Calculations on the reaction Si-O + NH3 → Si-NH2 + H-O of one molecule with one Si-O bond in densified amorphous SiO2 (at one 1.62 Å bond picked as typical, with the attacked Si bonded to 4 O, and the leaving O to 2 Si at an angle of 137° to the bond) with r²SCAN on r²SCAN+rVV10 geometries (remark: not checked against measurements; the glass is a bond-switching model; other bonds change too) yield a pre-reactive complex energy relative to the separated reactants (free molecule and empty glass) of 0.24 eV.